Computed values

Crystal  Symmetry  Method  Remark  Enthalpy of mixing ΔH_mix from the P21 end members CdZn2O3 and CdMg2O3 [meV per atom]
CdMgZnO3  No. 36  SCAN+rVV10  doubtful: it includes the strain energy of another functional's geometry  -3.702